DFT results

With DFT (r2SCAN), we obtain for the (0 0 1) surface plane of RhY₂SrO₆ (space group P2₁/c) (outermost layer O, subsurface O and SrRh, from the bulk band edges) an electron affinity of 3.55 eV.
Calculations on the point defect Cl_{Si} in diamond cubic Si (space group Fd3̄m) (defect formation energy minimized over growth conditions) with r2SCAN with HSE06 band edges yield a formation energy with Fermi level in mid gap of 4.20 eV.
Calculations on the point defect V_{O} in tetragonal TiMg₂O₄ (Wyckoff position 8d at (0.03, 0.26, 0.75), chemical potential limit that minimizes the defect formation energy) with r2SCAN with HSE06 band edges (remark: further charges may be stable) yield a formation energy with Fermi level in mid gap of -0.45 eV.
With hybrid DFT (HSE06), we obtain for La on Ca's site in Ca3AlP3 (space group Pnma) (site 4c at 0.07 0.25 0.1) a transition level above valence band (+1/0) of 1.54 eV and a transition level below conduction band (+1/0) of 0.02 eV.
Calculations on the (V_{Ge} + Hf_{Ge}) complex in quartz-type GeO₂ with PBE0 (remark: the host may rearrange around Hf_Ge–v_Ge(+1); v_Ge can rearrange into a lower defect) yield a binding energy (positive if they attract) (Hf_Ge(+1) + v_Ge(0) → Hf_Ge–v_Ge(+1)) of 2.22 eV.
With r2SCAN+rVV10 with HSE06 band edges, we obtain for the point defect F_{S} in ThK₂SeS₂ (space group C2/m) (defect formation energy minimized over growth conditions) (remark: further charges may be stable) a formation energy with Fermi level in mid gap of -0.28 eV.
Calculations on Bi on Tb's site in TbBi2O4Br (space group P4/mmm) with r2SCAN with HSE06 band edges (remark: further charges may be stable) yield a unpaired electrons outside 4f shells (charge +2) of 0.00, a unpaired electrons outside 4f shells (charge +1) of 1 and a unpaired electrons outside 4f shells (charge 0) of 0.00.
Calculations on the point defect Li_{Zn} in Zn₂YLaAs₂O₂ (space group P4mm) with hybrid DFT (HSE06) yield a transition level above valence band (0/-1) of 0.01 eV and a transition level below conduction band (0/-1) of 1.56 eV.
With r2SCAN with HSE06 band edges, we obtain for the point defect Hᵢ in Mg₃Cs₄H₁₀ (space group Cmce) (in equilibrium with the host's decomposition products) a formation energy with Fermi level in mid gap of 1.30 eV.
With hybrid DFT (HSE06), we obtain for the point defect V_{Nb} in NbGaSr₂O₆ (space group I4/m) a transition level above valence band (+3/+2) of 0.96 eV, a transition level below conduction band (+3/+2) of 4.00 eV, a transition level above valence band (-1/-5) of 1.96 eV and a transition level below conduction band (-1/-5) of 3.00 eV.
Calculations on the (0001) surface of Ga2S3 (space group R-3m) (ending in S over Ga, from the bulk band edges) with hybrid DFT (HSE06) yield an electron affinity of 6.06 eV.
With hybrid DFT (HSE06), we obtain for the (10-10) surface of Ba3ZnTiWO9 (space group P63mc) (ending in half a plane of Ba2Zn2 over O, from the bulk band edges) an electron affinity of 1.11 eV.